Calculated properties

the reaction Mo(N(CH3)2)4(NH)* → Mo(N(CH3)2)3(NH)* + N(CH3)2* on Mo/N-terminated β-Mo2N(001) was studied in rev-vdW-DF2, where its dTS(Mo-N), breaking bond equals 3.47 angstrom, its rigid-slab imaginary frequency at the first-order saddle point, given as a positive number equals 115 1/cm, its net Bader charge of the adsorbate at the transition state equals -1.24 e and its zero-point energy correction to the forward activation energy equals -0.02 eV.